Computed values

LAK on r²SCAN geometries gives an O atom (bonded to 3 In and 1 Ga at 2.11 to 2.19 Å) in amorphous InGaZnO4 (a-InGaZnO4) (sample 6, generated by quenching, no defect introduced) (remark: such values missed their lab check; a learned potential made the glass) an electric quadrupole coupling constant C_Q of the O-17 nucleus of -1.34 MHz.